Computed values

## trigonal YBaP2O8 (P-3m1, trigonal), nitrogen dopant on an oxygen site (1-fold site), site fraction 1/24
LDA results
remark: doubtful: it includes the strain energy of another functional's geometry
energy of substitution: 4.40 eV

## hexagonal LiO, lead dopant on a lithium site (site 1 of 2), site fraction 1/36
HSE06 results
remark: doubtful: it includes the strain energy of another functional's geometry
energy of substitution: 6.80 eV

## Ti2Te (I4/mmm), Hf substituting for Ti, 1 in 18
PBEsol results
energy of substitution: 0.37 eV

## cubic Sc2O3 (Ia-3, cubic), hydrogen dopant on an oxygen site, site fraction 1/24
r2SCAN results
remark: doubtful: the cell isn't fully relaxed
energy of substitution: 6.25 eV